{"compound": "TiAl3-type Pd3Ta", "system": "Mn on the Pd site (MnPd) (site 1 of 2), substitution level 1/27", "method": "DFT-r2SCAN", "density of states N(E) averaged over approximately EF ± 0.4 eV [states/eV per atom]": 0.377, "spin polarisation near the Fermi level [%]": -7.02, "total spin magnetic moment of the cell [μB]": 3.598, "max. atomic spin moment ms [μB]": 3.450}
{"compound": "Cu2ZnSiS3Se", "space_group": "Cm", "system": "(010) surface, 11.1 Å film", "method": "DFT-HSE06", "average nearest-neighbor distance [Å]": 2.203, "film thickness (nucleus to nucleus) [Å]": 11.26, "minimum distance between any two atoms [Å]": 2.059}
{"compound": "TiAgCuAl9", "space_group": "P4mm", "system": "neutral Ag-on-Al antisite (next to 8 Al and 4 Ti), 24-atom cell, from the pure elements", "method": "DFT-HSE06", "remark": "doubtful: it includes the strain energy of another functional's geometry", "E_form [eV]": 0.71}
{"compound": "BaSr4Ca8", "space_group": "C2/m", "system": "(100) surface, 12.6 Å film", "method": "DFT-PBEsol", "electron work function [eV]": 2.70}
{"compound": "IScTe", "system": "2D slab", "method": "DFT-r2SCAN", "VBM depth below vacuum [eV]": 5.53}
{"compound": "Rh-Au-Cu compound RhAuCu2", "space_group": "P4/mmm, no. 123", "system": "(110) face, 5.8 Å thick film", "method": "DFT-r2SCAN", "E_surf [J/m²]": 1.71}
{"compound": "calcium ruthenium platinum silicide (CaRuPtSi2)", "space_group": "I-4m2, no. 119", "system": "Al on the Si site (AlSi), substitution level 1/10", "method": "optB88-vdW", "density of states N(E) averaged over approximately EF ± 0.4 eV [states/eV per atom]": 0.360}
{"compound": "Ru-Cu-Al compound RuCuAl2", "space_group": "Fm-3m, no. 225", "system": "(110) face, 6.3 Å thick film", "method": "MACE-MPA-0 (machine-learned potential)", "E_surf [J/m²]": 1.41}
{"compound": "In4Se3S2", "space_group": "C2/m", "method": "DFT (LDA)", "density of states N(E) averaged over approximately EF ± 0.4 eV [states/eV per atom]": 0.249}
{"compound": "Ru-Ga-Al compound Ru3Ga2Al", "space_group": "Cmmm, no. 65", "system": "(010) face, 12.7 Å thick film", "method": "DFT-r2SCAN", "density of states N(E) averaged over approximately EF ± 0.2 eV [states/eV per atom]": 0.946}
{"compound": "L12 FePd3", "system": "Mn on the Fe site (MnFe), substitution level 1/8", "method": "DFT-PBEsol", "substitution energy [eV]": -0.58}
{"compound": "Rb3Mn2Br7", "space_group": "I4/mmm", "system": "neutral Mn vacancy, 24-atom cell, from the pure elements", "method": "r2SCAN+rVV10", "remark": "not the ground state", "E_form [eV]": 3.20}
{"compound": "barium aluminum tin oxide (Ba3AlSn2O9)", "space_group": "P-3m1, no. 164", "system": "neutral H interstitial (H_i), pure-element reservoirs, 30-atom supercell", "method": "r2SCAN+SOC", "remark": "doubtful: it includes the strain energy of another functional's geometry", "E_form [eV]": -1.70}
{"compound": "rubidium potassium gold arsenide (RbKAuAs)", "space_group": "Ama2, no. 40", "method": "DFT-PBEsol", "formation energy from the elements [eV per atom]": -0.47}
{"compound": "vanadium niobium tantalum oxide (VNb2TaO8)", "space_group": "Imm2, no. 44", "system": "(010) face, 6.8 Å thick film", "method": "DFT-r2SCAN", "remark": "not the ground state", "E_surf [J/m²]": 0.70}
{"compound": "lanthanum tin oxide (La6Sn3O2)", "space_group": "I4/mmm, no. 139", "system": "(101) face, 14.3 Å thick film", "method": "DFT-PBEsol", "E_surf [J/m²]": 0.82}
{"compound": "Hf3Zr3TiN8", "space_group": "R-3m", "system": "neutral Ti-on-Hf antisite, 30-atom cell, from the pure elements", "method": "DFT-r2SCAN", "remark": "doubtful", "E_form [eV]": 0.49}
{"compound": "Ta-Ru-Au compound TaRuAu", "space_group": "I4mm, no. 107", "method": "DFT-PBEsol", "bulk modulus B [GPa]": 231}
{"compound": "scandium indium aluminum nitride (ScInAlN3)", "space_group": "C2/c, no. 15", "system": "(010) face, 14.0 Å thick film", "method": "HISS", "VBM depth below vacuum [eV]": 5.36}
{"compound": "Sr3MgIn", "space_group": "Cmcm", "method": "TM", "remark": "doubtful: it includes the strain energy of another functional's geometry", "formation energy from the elements [eV per atom]": -0.21}
{"compound": "zirconium cobalt silicide (ZrCo3Si2)", "space_group": "P6/mmm, no. 191", "system": "Sn on the Si site (SnSi), substitution level 1/12", "method": "vdW-DF2", "density of states N(E) averaged over approximately EF ± 0.4 eV [states/eV per atom]": 0.701}
{"compound": "Al2AsSb", "space_group": "I-42d, no. 122", "method": "optB86b-vdW", "GH [GPa]": 33.36, "VRH Young's modulus [GPa]": 84.41, "single-crystal elastic constant C11 [GPa]": 90.52, "single-crystal elastic constant C12 [GPa]": 44.54}
{"compound": "Nb5Au2", "space_group": "I4/mmm", "system": "neutral Au vacancy, 35-atom cell, Nb-rich", "method": "DFT-r2SCAN", "E_form [eV]": 1.20}
{"compound": "Mg6AuBi2", "space_group": "P-62m", "system": "(10-10) surface, 19.8 Å film", "method": "r2SCAN+SOC", "density of states N(E) averaged over approximately EF ± 0.2 eV [states/eV per atom]": 0.171}